First-principles data

| Compound | Case | Method | Remark | Shortest adsorbate–surface Nb–Co distance [Å] |
|---|---|---|---|---|
| NbCl<sub>5</sub> on bare CoSi<sub>2</sub>(111) terminated by a Si-Co-Si trilayer | 0.91 intact molecules per nm² | vdW-DF2 | partly dissociated, with a bond stretched by over 18%; at best metastable, as a reacted form is lower in r2SCAN+rVV10 | 2.85 |